YLuCl6, sheet, +3% biaxial strain in its plane / PET-OMat-S (machine-learned potential) / lowest optical-branch frequency at the BZ center (negative for an imaginary mode): 51.92 1/cm
As$_3$Sb (Pm), under 2 GPa / PBE+D3(BJ) / lowest optical-branch frequency at the BZ center (negative for an imaginary mode): 61.01 1/cm
Co2OS (P3m1) / MACE-MPA-0 (machine-learned potential) (remark: doubtful: it relaxed to a cell whose proportions differ from the given one's by over 8%) / lowest optical-branch frequency at the BZ center (negative for an imaginary mode): 85.91 1/cm
Ni2Cu3Al (Pm) / PET-OMat-S (machine-learned potential) / lowest optical-branch frequency at the BZ center (negative for an imaginary mode): 58.90 1/cm
Mg$_2$YCP (P4mm) / PET-OMAD-S (machine-learned potential) / lowest optical-branch frequency at the BZ center (negative for an imaginary mode): 140.0 1/cm
BiSbSe$_3$ (R3m) / PBE+D3(BJ) / lowest optical-branch frequency at the BZ center (negative for an imaginary mode): 48.44 1/cm
In$_2$Al$_3$P$_2$As$_3$ (R3m), under 8 GPa / GFN1-xTB (tight binding) / lowest optical-branch frequency at the BZ center (negative for an imaginary mode): -39.05 1/cm
TiW (Cmmm), biaxially strained by +1% in the (001) plane / revPBE / lowest optical-branch frequency at the BZ center (negative for an imaginary mode): 149.4 1/cm
Ca$_2$NiMoO$_6$ (Fm-3m) / PET-OMat-S (machine-learned potential) / lowest optical-branch frequency at the BZ center (negative for an imaginary mode): -211.5 1/cm
KLiTa$_2$O$_6$ (Cmmm) / MACE-MPA-0+D3(BJ) (machine-learned potential) / lowest optical-branch frequency at the BZ center (negative for an imaginary mode): -237.5 1/cm
RhCo$_5$Al$_6$ (P4/mmm) / MACE-MPA-0 (machine-learned potential) / lowest optical-branch frequency at the BZ center (negative for an imaginary mode): 79.39 1/cm
delta-TiH$_2$ (Fm-3m), uniaxial strain ε = -2.4% along [111] / LDA / lowest optical-branch frequency at the BZ center (negative for an imaginary mode): 1144 1/cm
zircon-type ScPO$_4$ (I4$_1$/amd) / GGA-PBE / lowest optical-branch frequency at the BZ center (negative for an imaginary mode): 128.8 1/cm / average ε$_∞$: 3.801 / long-wavelength index of refraction (isotropic average): 1.950 / n$_e$ − n$_o$: 0.153
CdCl$_2$ (R-3m) / LDA / lowest optical-branch frequency at the BZ center (negative for an imaginary mode): 142.4 1/cm
ordered AlSe$_{0.5}$S$_{0.5}$, freestanding sheet, both in-plane lattice constants changed by +2% / LDA / lowest optical-branch frequency at the BZ center (negative for an imaginary mode): 73.58 1/cm
VFeSb (F-43m), at the lattice parameters of NbFeSb / LDA / lowest optical-branch frequency at the BZ center (negative for an imaginary mode): 174.3 1/cm
Th$_2$Au (I4/mcm) / r²SCAN / lowest optical-branch frequency at the BZ center (negative for an imaginary mode): 40.58 1/cm
ordered Al$_{0.75}$In$_{0.25}$N (Pm-3m) / LDA / lowest optical-branch frequency at the BZ center (negative for an imaginary mode): 189.9 1/cm / average ε$_∞$: 5.938
Y2HfTiO7 (Cm) / GGA-PBE / lowest optical-branch frequency at the BZ center (negative for an imaginary mode): 93.54 1/cm / average ε$_∞$: 3.843 / long-wavelength index of refraction (isotropic average): 1.960
CuSe, sheet / LDA / lowest optical-branch frequency at the BZ center (negative for an imaginary mode): 116.6 1/cm
ordered Mg$_{0.25}$Zn$_{0.75}$O (Cm), +2.4% biaxial (100) strain at constant perpendicular cell length / rigid-ion Morse (force field) / lowest optical-branch frequency at the BZ center (negative for an imaginary mode): 120.7 1/cm
4H-ZnS / GGA-PBEsol / lowest optical-branch frequency at the BZ center (negative for an imaginary mode): 56.81 1/cm
NbMoAl$_{10}$ (R-3) / PET-OMat-S (machine-learned potential) / lowest optical-branch frequency at the BZ center (negative for an imaginary mode): 147.7 1/cm
C15 CaIr2 (Fd-3m) / GGA-PBEsol / lowest optical-branch frequency at the BZ center (negative for an imaginary mode): 64.60 1/cm